Calculated properties

- one HF molecule on freestanding O-doped porous monolayer h-BN (one N and the three adjacent atoms removed, O substituting for the 6 rim atoms): r2SCAN+rVV10 zero-point correction to the energy relative to the free gas (at the transition state for passing through) 0.077 eV
- one O2 molecule on free-standing nanoporous graphene (one C6 ring removed, 6 pore-edge C atoms replaced by O): r2SCAN+rVV10 zero-point correction to the energy relative to the free gas (at the transition state for passing through) 0.034 eV
- one Ne atom on free-standing graphene with a ten-atom hole (two fused rings) whose 8 rim atoms each carry one H: r2SCAN+rVV10 zero-point correction to the energy relative to the free gas (at the transition state for passing through) 0.010 eV
- one Cl2 molecule on free-standing pristine hexagonal bilayer SiO2: r2SCAN+rVV10 zero-point correction to the energy relative to the free gas (at the transition state for passing through) 0.053 eV
- one Kr atom on free-standing graphene with a six-atom hole (one ring) whose 6 rim atoms are replaced by O: r2SCAN+rVV10 zero-point correction to the energy relative to the free gas (at the transition state for passing through) 0.019 eV
- one Ar atom on free-standing monolayer h-BN with a divacancy: r2SCAN+rVV10 (remark: bonds of the sheet break open) zero-point correction to the energy relative to the free gas (at the transition state for passing through) 0.041 eV
- one He atom on free-standing graphene with a 21.8° tilt boundary of pentagons and heptagons: r2SCAN+rVV10 zero-point correction to the energy relative to the free gas (at the transition state for passing through) 0.185 eV
- one He atom on free-standing pristine monolayer 1T-PtSe2: r2SCAN+rVV10 (remark: bonds of the sheet break open) zero-point correction to the energy relative to the free gas (at the transition state for passing through) 0.092 eV
- one He atom on free-standing pristine monolayer 1T-HfS2: r2SCAN+rVV10 (remark: bonds of the sheet break open) zero-point correction to the energy relative to the free gas (at the transition state for passing through) 0.083 eV
- atomic neon (one atom) on free-standing pristine ML 1H-TaS2: rev-vdW-DF2 zero-point correction to the energy relative to the free gas (at the transition state for passing through) 0.055 eV
- one He atom on free-standing monolayer h-BN with a six-atom hole (one ring) whose 6 rim atoms each carry one H: r2SCAN+rVV10 zero-point correction to the energy relative to the free gas (at the transition state for passing through) 0.048 eV